compound; symmetry; method; formation enthalpy [eV per atom]
Hg4CdSeTe4; R3m, rhombohedral; r²SCAN; -0.28
BaVN2; P4/nmm; r²SCAN; -1.12